Calculated properties

PBEsol run on LaYCO (No. 160) finished: formation enthalpy = -1.6 eV atom⁻¹
MACE-MPA-0+D3(BJ) (machine-learned potential) run on GaAlSeS (No. 156) finished: formation enthalpy = -0.7 eV atom⁻¹
LDA run on Pb2SiC (No. 8) finished: formation enthalpy = 0.6 eV atom⁻¹
PBEsol+D3 run on HgAlGaSe4 (No. 82) (remark: doubtful: it includes the strain energy of another functional's geometry) finished: formation enthalpy = -0.6 eV atom⁻¹
r²SCAN run on Pb2SnTiO6 (No. 25) finished: formation enthalpy = -2.1 eV atom⁻¹
PBE+U run on Ag4Mn3NiO8 (C2/m) finished: formation enthalpy = -1.2 eV atom⁻¹
PBE run on K4AgAlSn2 (No. 12) (remark: doubtful: it includes the strain energy of another functional's geometry) finished: formation enthalpy = -0.2 eV atom⁻¹
PET-OMAD-S (machine-learned potential) run on LiZn2 (No. 191) finished: formation enthalpy = -0.2 eV atom⁻¹